Simulation summary

Task: estimate the r2SCAN+rVV10 result for Y in place of Zr at the 180° domain wall on (100) in polar orthorhombic (Pca21) ZrO2 (with the tetragonal pattern kept and the polar layers in register, charge -1, defect at (0, 0, 0) of the non-polar parent's cell, one defect per 51 Å² of wall).
Answer: minimum Y bond length at the lowest-energy domain-wall site 2.17 Å, Bader atomic charge of Y in the minimum-energy configuration at the domain wall 2.25 e, shortest bond length of Y in the energetically favoured domain 2.15 Å and Bader charge on Y in the energetically favoured domain 2.25 e